{"compound": "Cd7Pt3", "space_group": "Im-3m, No. 229", "system": "on the lattice of Pt3In7", "method": "r2SCAN meta-GGA", "density of states within about 0.4 eV of the Fermi level [states/eV per atom]": 0.370}
{"compound": "HfO8Ti2W", "space_group": "Cmm2, No. 35", "method": "DFT (PBEsol)", "density of states within about 0.4 eV of the Fermi level [states/eV per atom]": 0.417, "spin polarisation near the Fermi level [%]": 29.98, "largest spin moment on one atom [μB]": 0.620}
{"compound": "MoS8V2W", "space_group": "P-6m2, No. 187", "method": "rev-vdW-DF2", "density of states within about 0.4 eV of the Fermi level [states/eV per atom]": 0.321, "spin polarisation near the Fermi level [%]": -15.81, "largest spin moment on one atom [μB]": 0.649}
{"compound": "Au4In7Bi", "space_group": "Amm2", "system": "+2.4% biaxial strain in the (100) plane, other dimensions held", "method": "DFT (PBE)", "density of states within about 0.4 eV of the Fermi level [states/eV per atom]": 0.375, "mean in-plane stress, positive in tension [GPa]": 2.580}